monoclinic Co₃Fe (C2/m) by WC -> magnetic moment 1.79 Bohr magnetons per atom
MgZn4O5 (R3m), +1.5% biaxial strain in the (0001) plane by rigid-ion Morse (force field) -> strain-induced change in total energy 4.067 meV/atom, average in-plane normal stress (+ tensile, − compressive) 3.619 GPa
L10 PtZn by GGA-PBE -> θD from elastic constants 284.8 K
rhombohedral Cs₄MgNi₃F₁₂ (R-3m) by PBE+U -> V/N 16.3 Å^3/atom